Calculated properties

Task: estimate the r²SCAN result for interfacial Cu in the Ir(111)/bcc-Ta(110) coincidence-lattice supercell (most stable site, one solute atom per 0.77 nm², matched at 6:5 surface cells, rotated by 19.5°, Ta strained by 0.8% and -1.3%) (remark: an idealized interface, with no sites tried inside the Ta).
Answer: minimum Cu-Ir distance from the solute 2.65 Å, Bader charge of solute Cu 0.38 e and atomic volume of the Cu solute (Voronoi) 14.3 Å3